First-principles data

* bare ruthenium(0001), reaction Ti(NMe2)4 → C8H23N4Ti* + H* (by C-H scission; Ti(NMe2)4 = tetrakis(dimethylamido)titanium) at a full inhibitor layer of acetylacetone (enol) (bound by Hacac → C5H7O2* + ½ H2; 2.5 per nm²), less one molecule per cell,, 1.57 nm² supercell: r2SCAN+rVV10 Bader charge of the reacting Ru atom at the transition state 0.06 e, Bader charge of the reacting C atom at the transition state 0.35 e, Bader charge of the reacting H atom at the transition state -0.16 e